Simulation summary

Task: estimate the r2SCAN+rVV10 result for a (001)-oriented AgCuSnTe3 surface in P21/m.
Answer: E_surf 0.29 J/m²

Q: What does r2SCAN give for a (105)-oriented Sc2Mg2Ni surface in I4/mmm (NM calculation)?
A: The E_surf is 1.05 J/m².